Compound  Space group  System  Functional  Remark  Result
C6H4Cu2N4S2  P21/c  holes  r2SCAN+SOC  The undoped crystal's own electrons and holes change the coefficient by 10 μV/K or more up to 10¹⁹ per cm³ at 900 K, and the second set's often at heavier doping and lower temperature too. Those values hang on the gap, and on giving electrons and holes the same relaxation time. r2SCAN usually makes a gap too narrow. HSE06 gives these bands a gap of 2.05 eV  highest power factor normalised by the relaxation time at 300 K 13 ×10¹⁰ W/(m K² s); highest power factor normalised by the relaxation time at 600 K 30 ×10¹⁰ W/(m K² s); highest power factor normalised by the relaxation time at 900 K 39 ×10¹⁰ W/(m K² s)
CsAl(SO4)2  P-3m1  -  HSE06 hybrid DFT  -  high-frequency dielectric constant 2.26; refractive index n 1.50; double refraction 0.001; R (below Eg) 0.040; electronic part of the polarisability (αel) 13.1 Å³ per formula unit